Calculated properties

Co on the Al site at the (101)[010] symmetric tilt grain boundary in θ-CuAl2, substitutional at the most open Al site, one solute per 0.92 nm² by r2SCAN (remark: not checked against measurements; a lower structure of the clean boundary exists; the solute relaxes over 1 Å off that site) -> energy of the segregated solute minus that of the solute on a substitutional site in bulk CuAl2 -0.04 eV